Simulation summary

When TiMoMn4 (F-43m) is calculated with DFT-LDA, the mean density of states in a window of roughly ±0.4 eV centred on EF is 1.461 states/eV per atom.
We ran hybrid DFT (HSE06) on a thin (11-20)-oriented layer of ZnAgPdBa (about 9 Å thick, with Cu for the outermost Ag) and found that its work function is 3.06 eV.
When aluminum-site tin in beta-TiAl2O5 (1 in 12) is calculated with r2SCAN+D3(BJ), the energy of substitution is 5.80 eV.
When CuAuSrGe2(100) surface (I-4m2) (8.7 Å film) is calculated with HSEsol, the work function is 4.07 eV.